Simulation summary

| crystal | symmetry | case | theory | number of unpaired electrons in the +1 charge state | number of unpaired electrons in the 0 charge state |
|---|---|---|---|---|---|
| monoclinic GeNb2Te4 | #14 | hydrogen at an interstitial site (H(i)) | r2SCAN+rVV10 with HSE06 band edges | 0.00 | 1 |